DFT results

Crystal, Space group, Case, Functional, Remark, Result
NbTa5, Cmmm, -, GGA-PBEsol, -, average DOS within approximately ±0.4 eV of the Fermi level 1.340 states/eV per atom
TiRu, "Cmmm, No. 65", -, r²SCAN+rVV10, -, average DOS within approximately ±0.4 eV of the Fermi level 0.789 states/eV per atom
VW2MoSi8, "P4/mmm, No. 123", -, LAK, -, average DOS within approximately ±0.4 eV of the Fermi level 0.212 states/eV per atom
Hf2C, "Fd-3m, No. 227", -, LDA, -, average DOS within approximately ±0.4 eV of the Fermi level 0.392 states/eV per atom
ZrTi2CuCd2, "I4/mmm, No. 139", -, r²SCAN+D3(BJ)-ATM, -, average DOS within approximately ±0.4 eV of the Fermi level 0.760 states/eV per atom; spin polarisation of the electronic states near the Fermi level 13.33 %; max. atomic spin moment m_s 1.118 Bohr magnetons
YHfTiIr2, F222, -, GGA-PBEsol, -, average DOS within approximately ±0.4 eV of the Fermi level 0.840 states/eV per atom; maximum phonon frequency at Γ (simulation cell) 287.2 cm-1; ΔH_mix relative to YTi2Ir2 (I4/mmm) and YHf2Ir2 (I4/mmm) 22.86 meV atom⁻¹
Nb2VCN2, "Amm2, No. 38", -, optB86b-vdW, -, average DOS within approximately ±0.4 eV of the Fermi level 0.505 states/eV per atom
CaRuP, "P4/nmm, No. 129", -, GGA-PBEsol, -, average DOS within approximately ±0.4 eV of the Fermi level 0.597 states/eV per atom; maximum phonon frequency at Γ (simulation cell) 360.0 cm-1
ordered LaAg3Al0.5Ga1.5, "P-6m2, No. 187", -, r²SCAN+SOC, -, average DOS within approximately ±0.4 eV of the Fermi level 0.525 states/eV per atom
Pd2PtTe3Se3, "R3, No. 146", -, WC, -, average DOS within approximately ±0.4 eV of the Fermi level 0.425 states/eV per atom; ΔH_mix relative to PdTeSe (P3m1) and PtTeSe (P3m1) 1.961 meV atom⁻¹
In6Sb3Te2Se, C2/m, on the lattice of Y6Sb3Te2Se, r²SCAN, -, average DOS within approximately ±0.4 eV of the Fermi level 0.344 states/eV per atom
Ti6Hf2NbIn3, Cmmm, -, r²SCAN+D3(BJ), -, average DOS within approximately ±0.4 eV of the Fermi level 1.126 states/eV per atom; ΔH_mix relative to Ti2NbIn (P4/mmm) and Ti2HfIn (P4/mmm) 9.004 meV atom⁻¹
TaTiSi, "I4/mmm, No. 139", -, vdW-DF2, -, average DOS within approximately ±0.4 eV of the Fermi level 0.666 states/eV per atom
MnZnO2, "P-4m2, No. 115", -, r²SCAN, -, average DOS within approximately ±0.4 eV of the Fermi level 0.128 states/eV per atom; spin polarisation of the electronic states near the Fermi level 97.83 %; maximum phonon frequency at Γ (simulation cell) 520.6 cm-1; max. atomic spin moment m_s 4.189 Bohr magnetons; ΔH_mix relative to ZnO (F-43m) and MnO (F-43m) -13.40 meV atom⁻¹
Ti3Ni2Ga, "P4/mmm, No. 123", -, r²SCAN, -, average DOS within approximately ±0.4 eV of the Fermi level 0.984 states/eV per atom
La3YSe4, "Pm-3m, No. 221", -, GGA-PBEsol, -, average DOS within approximately ±0.4 eV of the Fermi level 0.536 states/eV per atom; polycrystalline shear modulus in the Voigt-Reuss-Hill approximation 34.23 GPa; E_VRH 89.88 GPa; maximum phonon frequency at Γ (simulation cell) 198.2 cm-1; ΔH_mix relative to LaSe (Fm-3m) and YSe (Fm-3m) 26.54 meV atom⁻¹; Voigt-Reuss-Hill Poisson ratio ν_VRH 0.313
ordered SrRu2SiAs0.5P0.5, "Amm2, No. 38", -, MS1, -, average DOS within approximately ±0.4 eV of the Fermi level 0.444 states/eV per atom; ΔH_mix relative to SrRu2SiP (I4mm) and SrRu2SiAs (I4mm) -0.231 meV atom⁻¹
HfMoGe, "Pnma, No. 62", "under biaxial strain of +4.5% in the (100) plane, other dimensions fixed", HSE06, -, average DOS within approximately ±0.4 eV of the Fermi level 0.354 states/eV per atom; energy difference ΔE with respect to the unstrained lattice 82.99 meV atom⁻¹; half-trace of the in-plane stress tensor (compression negative) 15.65 GPa
FeZnAl, "Fmm2, No. 42", -, GGA-PBEsol, "doubtful: the average over energy may be far from the value at the Fermi level itself, and can even change the other way", average DOS within approximately ±0.4 eV of the Fermi level 0.752 states/eV per atom
Ga3N2As, "P3m1, No. 156", -, r²SCAN, -, average DOS within approximately ±0.4 eV of the Fermi level 0.080 states/eV per atom
Y3Zn2Ga, C2/m, -, r²SCAN+SOC, -, average DOS within approximately ±0.4 eV of the Fermi level 0.668 states/eV per atom
ordered Ta0.5Nb0.5N, "Amm2, No. 38", -, AM05, -, average DOS within approximately ±0.4 eV of the Fermi level 0.198 states/eV per atom; ΔH_mix relative to NbN (P63/mmc) and TaN (P63/mmc) -5.999 meV atom⁻¹
Ni6In5Sn, R32, -, LDA, -, average DOS within approximately ±0.4 eV of the Fermi level 0.552 states/eV per atom
Ru2C, "Pnnm, No. 58", -, HSE06, -, average DOS within approximately ±0.4 eV of the Fermi level 0.601 states/eV per atom
Sr3Ca3Pt3Ag2Au, "C2, No. 5", "under biaxial strain of +2.4% in the (100) plane, other dimensions fixed", r²SCAN, -, average DOS within approximately ±0.4 eV of the Fermi level 0.388 states/eV per atom; energy difference ΔE with respect to the unstrained lattice 10.73 meV atom⁻¹; half-trace of the in-plane stress tensor (compression negative) 2.545 GPa
NbRhCo3Ni, "R3m, No. 160", -, r²SCAN, -, average DOS within approximately ±0.4 eV of the Fermi level 0.859 states/eV per atom; spin polarisation of the electronic states near the Fermi level -48.04 %; maximum phonon frequency at Γ (simulation cell) 382.2 cm-1; max. atomic spin moment m_s 1.795 Bohr magnetons; ΔH_mix relative to NbRhNi4 (F-43m) and NbRhCo4 (F-43m) 7.146 meV atom⁻¹
Mg2Sc2Ni, "Fmmm, No. 69", -, HSE06, -, average DOS within approximately ±0.4 eV of the Fermi level 0.435 states/eV per atom
ordered Al2Hf0.5Zr0.5N2, "P2/m, No. 10", -, BEEF-vdW, -, average DOS within approximately ±0.4 eV of the Fermi level 0.299 states/eV per atom; polycrystalline shear modulus in the Voigt-Reuss-Hill approximation 110.6 GPa; E_VRH 272.4 GPa; Voigt-Reuss-Hill Poisson ratio ν_VRH 0.232; polycrystalline P-wave velocity 7.167 km/s; polycrystalline transverse sound velocity 4.235 km/s
CaY3Au4Li4, "Cm, No. 8", -, r²SCAN, -, average DOS within approximately ±0.4 eV of the Fermi level 0.622 states/eV per atom; maximum phonon frequency at Γ (simulation cell) 410.1 cm-1; ΔH_mix relative to CaAuLi (Imm2) and YAuLi (Imm2) -4.391 meV atom⁻¹
Ca3Sc2O7, "I4/mmm, No. 139", -, r²SCAN, -, average DOS within approximately ±0.4 eV of the Fermi level 0.837 states/eV per atom
AuCuIn4, "P4/mmm, No. 123", -, BLYP, -, average DOS within approximately ±0.4 eV of the Fermi level 0.392 states/eV per atom
In6S2Se2Te5, "C2/m, No. 12", -, optB86b-vdW, -, average DOS within approximately ±0.4 eV of the Fermi level 0.261 states/eV per atom